{"compound": "rhombohedral Ag2S3", "space_group": "R-3m", "system": "P = 5 GPa", "method": "DFT (LDA)", "volume [Å³ per atom]": 16.2}
{"compound": "orthorhombic CS2Sc4Se", "space_group": "Imma", "system": "Imma ordered phase, 46% dissimilar pairs", "method": "DFT-PBEsol", "volume [Å³ per atom]": 16.6}
{"compound": "rhombohedral CuO3Y", "space_group": "R-3c", "method": "DFT (r2SCAN)", "volume [Å³ per atom]": 10.6}
{"compound": "orthorhombic AlKSeTe", "space_group": "P2221", "method": "hybrid DFT (HSE06)", "volume [Å³ per atom]": 32.8}
{"compound": "hexagonal Al3BCo6Y2", "space_group": "P-6m2", "method": "hybrid DFT (HSE06)", "remark": "doubtful", "volume [Å³ per atom]": 14.8}
{"compound": "trigonal BrCsO6Pd", "space_group": "P312", "system": "+2.25% biaxial strain parallel to (11-20)", "method": "vdW-DF-cx", "volume [Å³ per atom]": 16.8}
{"compound": "monoclinic O5Zr3", "space_group": "C2/c", "method": "DFT-PBEsol", "volume [Å³ per atom]": 13.0}
{"compound": "trigonal Hf4S3Se7Sn", "space_group": "P3m1", "system": "-0.8% [1-100] uniaxial strain", "method": "HSE06+D3", "volume [Å³ per atom]": 24.8}
{"compound": "tetragonal AgGdMg2", "space_group": "I4/mmm", "method": "LDA+U", "volume [Å³ per atom]": 20.5}
{"compound": "monoclinic Au2Ba4O", "space_group": "P21/m", "method": "MACE-MPA-0 (machine-learned potential)", "volume [Å³ per atom]": 39.2}
{"compound": "Ga2Sn4BiAs", "space_group": "Aem2", "method": "DFT-PBEsol", "volume [Å³ per atom]": 31.1}
{"compound": "monoclinic Ir3Si4", "space_group": "C2/m", "method": "DFT (r2SCAN)", "volume [Å³ per atom]": 15.4}